Formula & System & Theory & Remark & Ligand-uptake reaction energy [eV] \\
\hline
CoCl2(10-14) with one added CoCl2 unit & reaction Co(CH3)* + Cl* + CH4(g) → Co(CH3)2* + HCl(g) at the added Co atom (originally bonded to 4 Cl), 1.49 nm² cell & rev-vdW-DF2//r2SCAN+rVV10 & not checked against measurements; another spin state is close in energy; its electronic state is in doubt & 0.86 \\
bare bixbyite In2O3(111) & reaction In(CF3COO)* + CF3COOH(g) → In(CF3COO)2* + H* (on O) at a top In atom (originally bonded to 5 O), 1.78 nm² cell & r2SCAN+rVV10 & not checked against measurements; a state may be metastable & -1.16 \\